gallium mononitride (GaN), iron on the gallium site adjacent to a nitrogen vacancy, charge +2, spin 2, about Cs symmetry, nucleus: Ga with 4 N at 1.93 to 1.96 Å, 3.21 Å from the atom with the most spin, mean of 2 alike; r2SCAN on HSE06 geometries; C_Q(⁶⁹Ga) 6.98 MHz; Voronoi spin population of the atom 0.013 electrons